Simulation summary

Formula, Case, Method, Remark, Result
"Sn-doped Ru(0001) (one substitutional dopant, site 2.1 Å below the surface)", -, rev-vdW-DF2, this method missed its lab check on pure metals, "substitutional energy of Sn at the Ru site (reference states: crystalline α-Sn and Ru) 0.84 eV; solute segregation energy (zero at the corresponding site 4.2 Å deep, negative where this site is more stable) 0.02 eV"
single Zr_Si defect 4.4 Å beneath the Si-terminated t-MoSi2(112) surface, -, BEEF-vdW on rescaled rev-vdW-DF2 geometries, the same calculation in rev-vdW-DF2 missed its lab check on pure metals, substitution energy of Zr for Si relative to bulk Zr and bulk Si 1.34 eV
Ga in place of one Mo atom 0.7 Å below the Mo(111) surface, -, BEEF-vdW on rescaled rev-vdW-DF2 geometries, the same calculation in rev-vdW-DF2 missed its lab check on pure metals, "E_form(Ga_Mo) with respect to GaH3(g) − 3/2 H2(g) and solid Mo -2.12 eV; solute segregation energy (zero at the corresponding site 5.2 Å deep, negative where this site is more stable) -1.11 eV"
Hf in place of one Ni atom 3.8 Å below the Ni-terminated δ-Ni2Si(100) surface, axes b < a < c, BEEF-vdW on rescaled rev-vdW-DF2 geometries, "the same calculation in rev-vdW-DF2 missed its lab check on pure metals; the clean slab may be magnetic; a whole plane shifted sideways, so it may depend on the slab's size", "substitution energy ΔE_sub (Hf source: solid Hf, Ni sink: bulk ferromagnetic Ni) 0.98 eV"
P in place of one Si atom 4.4 Å below the Si-terminated C54-TiSi2(111) surface, axes a < b < c, rev-vdW-DF2, this method missed its lab check on pure metals; the clean surface is partly reconstructed, E_form(P_Si) with respect to PH3(g) − 3/2 H2(g) and solid Si -0.66 eV
substitutional As at the Ta site 0.8 Å below the Si-terminated TaSi2(10-12) surface, optimized geometry has As off its nominal site, RPBE on rescaled rev-vdW-DF2 geometries, the same calculation in rev-vdW-DF2 missed its lab check on pure metals, E_form(As_Ta) with respect to AsH3(g) − 3/2 H2(g) and solid Ta 1.11 eV
substitutional Mg at the Ni site 0.7 Å below the Si-terminated NiSi2(111) surface, optimized geometry has Mg off its nominal site, RPBE on rescaled rev-vdW-DF2 geometries, the same calculation in rev-vdW-DF2 missed its lab check on pure metals, "substitution energy ΔE_sub (Mg source: solid Mg, Ni sink: bulk ferromagnetic Ni) 1.79 eV"
S in place of one Cu atom 3.6 Å below the Cu(100) surface, -, rev-vdW-DF2, this method missed its lab check on pure metals, "S_Cu defect formation energy with chemical potentials from gas-phase H2S minus H2 for S and the elemental solid for Cu 0.57 eV; solute segregation energy (zero at the corresponding site 5.4 Å deep, negative where this site is more stable) 0.09 eV"
Br in place of one Al atom in the top plane of the Al/Sc-terminated Al3Sc(111) surface, Br relaxes off the site, r²SCAN+rVV10 on rescaled rev-vdW-DF2 geometries, "the same calculation in rev-vdW-DF2 missed its lab check on pure metals; metastable, as the impurity lies lower away from the site", "Br-for-Al substitutional energy with μ(Br) = E(HBr, gas) − ½E(H2, gas) and μ(Al) = E(solid Al) per atom -0.65 eV; solute segregation energy (zero at the corresponding site 4.9 Å deep, negative where this site is more stable) -2.61 eV"
P_Al point defect in the uppermost plane of the Al-terminated (110) facet of γ-TiAl, (hkl) based on the 4-atom cell, RPBE on rescaled rev-vdW-DF2 geometries, the same calculation in rev-vdW-DF2 missed its lab check on pure metals, "E_form(P_Al) with respect to PH3(g) − 3/2 H2(g) and solid Al -1.05 eV; solute segregation energy (zero at the corresponding site 5.5 Å deep, negative where this site is more stable) -0.89 eV"
single Cu-for-Si substitution in the terminating Co/Si plane of CoSi(100), -, rev-vdW-DF2, this method missed its lab check on pure metals; the clean slab may be magnetic, substitution energy of Cu for Si relative to bulk Cu and bulk Si 1.67 eV
"Zn-doped Rh(100) (one substitutional dopant, site 3.7 Å below the surface)", -, RPBE on rescaled rev-vdW-DF2 geometries, the same calculation in rev-vdW-DF2 missed its lab check on pure metals, substitution energy of Zn for Rh relative to bulk Zn and bulk Rh -0.38 eV
Cu in place of one Mo atom 4.1 Å below the Si-terminated Mo3Si(110) surface, -, RPBE on rescaled rev-vdW-DF2 geometries, the same calculation in rev-vdW-DF2 missed its lab check on pure metals, substitution energy of Cu for Mo relative to bulk Cu and bulk Mo 1.70 eV
Ti substituting for one Ni atom at a depth of 3.3 Å in Ni/Si-terminated NiSi(010), axes chosen so that b < a < c, r²SCAN+rVV10 on rescaled rev-vdW-DF2 geometries, the same calculation in rev-vdW-DF2 missed its lab check on pure metals, "substitution energy ΔE_sub (Ti source: solid Ti, Ni sink: bulk ferromagnetic Ni) 1.37 eV; solute segregation energy (zero at the corresponding site 5.0 Å deep, negative where this site is more stable) -0.14 eV"
Ge in place of one Ni atom in the top plane of the ferromagnetic Ni(111) surface, -, r²SCAN+rVV10 on rescaled rev-vdW-DF2 geometries, the same calculation in rev-vdW-DF2 missed its lab check on pure metals, "substitution energy ΔE_sub (Ge source: solid Ge, Ni sink: bulk ferromagnetic Ni) -1.54 eV; solute segregation energy (zero at the corresponding site 4.0 Å deep, negative where this site is more stable) -0.74 eV"
La atom occupying an Ru site in amorphous Ru50Ta50, "sample mean, one value per site", PBEsol on r²SCAN geometries, not checked against measurements; a learned potential made the glass; only 2 sites gave a value, substitutional energy with respect to bulk lanthanum and bulk ruthenium 2.75 eV
Sc substituting for one Al atom at a depth of 2.1 Å in Al/Ni-terminated NiAl(110), -, r²SCAN+rVV10 on rescaled rev-vdW-DF2 geometries, the same calculation in rev-vdW-DF2 missed its lab check on pure metals, "substitution energy of Sc for Al relative to bulk Sc and bulk Al 0.61 eV; solute segregation energy (zero at the corresponding site 4.2 Å deep, negative where this site is more stable) -0.11 eV"
B atom occupying an W site in amorphous WN, "sample mean, one value per site", r2SCAN, not checked against measurements; a learned potential made the glass, substitutional energy with respect to bulk boron and bulk tungsten 0.32 eV
one Mo dopant at a first-layer Pd lattice site of the Pd(100) slab, -, r²SCAN+rVV10 on rescaled rev-vdW-DF2 geometries, the same calculation in rev-vdW-DF2 missed its lab check on pure metals, "substitution energy of Mo for Pd relative to bulk Mo and bulk Pd -0.25 eV; solute segregation energy (zero at the corresponding site 3.9 Å deep, negative where this site is more stable) 1.03 eV"
P substituting for one Si atom at a depth of 1.9 Å in Si-terminated PtSi(011), axes chosen so that b < a < c, r²SCAN+rVV10 on rescaled rev-vdW-DF2 geometries, the same calculation in rev-vdW-DF2 missed its lab check on pure metals, "E_form(P_Si) with respect to PH3(g) − 3/2 H2(g) and solid Si 0.70 eV; solute segregation energy (zero at the corresponding site 5.1 Å deep, negative where this site is more stable) -0.19 eV"
Ga atom occupying an Ta site in amorphous Ta4N5, "sample mean, one value per site", PBEsol on r²SCAN geometries, not checked against measurements; a learned potential made the glass, substitutional energy with respect to bulk gallium and bulk tantalum 2.08 eV
Ti substituting for one Si atom at a depth of 4.5 Å in Si-terminated IrSi(011), axes chosen so that b < a < c, rev-vdW-DF2, "this method missed its lab check on pure metals; a whole plane shifted sideways, so it may depend on the slab's size", substitution energy of Ti for Si relative to bulk Ti and bulk Si 0.21 eV
"Ag_Si in CoSi2(111) (Si-terminated, top-plane site)", -, rev-vdW-DF2, this method missed its lab check on pure metals; the thin clean slab is slightly more stable with its upper planes slid, "substitution energy of Ag for Si relative to bulk Ag and bulk Si 1.34 eV; solute segregation energy (zero at the corresponding site 6.1 Å deep, negative where this site is more stable) -0.81 eV"
As in place of one W atom 1.5 Å below the W(100) surface, As relaxes off the site, RPBE on rescaled rev-vdW-DF2 geometries, "the same calculation in rev-vdW-DF2 missed its lab check on pure metals; metastable, as the impurity lies over 1 eV lower away from the site", "E_form(As_W) with respect to AsH3(g) − 3/2 H2(g) and solid W 0.89 eV; solute segregation energy (zero at the corresponding site 4.6 Å deep, negative where this site is more stable) -0.93 eV"
I in place of one N atom 2.4 Å below the N-terminated ε-TaN(10-11) surface, -, rev-vdW-DF2, "this method missed its lab check on pure metals; metastable, as the impurity lies over 1 eV lower away from the site", "substitution energy (I taken from gaseous HI minus ½ H2, N returned to gaseous NH3 minus 3/2 H2) 10.00 eV; solute segregation energy (zero at the corresponding site 4.8 Å deep, negative where this site is more stable) -0.54 eV"
substitutional Al at the Zr site 4.3 Å below the Si-terminated ZrSi2(021) surface, axes c < a < b, rev-vdW-DF2, this method missed its lab check on pure metals, substitution energy of Al for Zr relative to bulk Al and bulk Zr 3.92 eV
"Co-doped Al(111) (one substitutional dopant, site 2.4 Å below the surface)", -, RPBE on rescaled rev-vdW-DF2 geometries, the same calculation in rev-vdW-DF2 missed its lab check on pure metals; a lower magnetic state may have been missed, energy change on replacing one Al with Co (solid Al and ferromagnetic solid Co reservoirs) -0.43 eV
substitutional Sb at the Rh site 2.3 Å below the Al/Rh-terminated RhAl(110) surface, -, RPBE on rescaled rev-vdW-DF2 geometries, "the same calculation in rev-vdW-DF2 missed its lab check on pure metals; metastable, as a structure with a displaced host atom lies over 1 eV lower", "E_form(Sb_Rh) with respect to SbH3(g) − 3/2 H2(g) and solid Rh 2.83 eV; solute segregation energy (zero at the corresponding site 4.3 Å deep, negative where this site is more stable) -1.06 eV"
Pt on Ta's site in amorphous Ta4N5, mean over sites, RPBE on r²SCAN geometries, not checked against measurements; a learned potential made the glass, substitutional energy with respect to bulk platinum and bulk tantalum 1.96 eV
substitutional I at the Nb site 0.7 Å below the Si-terminated NbSi2(10-12) surface, optimized geometry has I off its nominal site, BEEF-vdW on rescaled rev-vdW-DF2 geometries, the same calculation in rev-vdW-DF2 missed its lab check on pure metals; a host atom moved far off its site, "I-for-Nb substitutional energy with μ(I) = E(HI, gas) − ½E(H2, gas) and μ(Nb) = E(solid Nb) per atom 0.56 eV"
Zn substituting for one Al atom at a depth of 5.8 Å in Al-terminated RuAl(100), -, rev-vdW-DF2, this method missed its lab check on pure metals, substitution energy of Zn for Al relative to bulk Zn and bulk Al 1.70 eV
Ru atom occupying an Zr site in amorphous Zr41Si11N48, "sample mean, one value per site", r2SCAN, not checked against measurements; a learned potential made the glass, substitutional energy with respect to bulk ruthenium and bulk zirconium 3.98 eV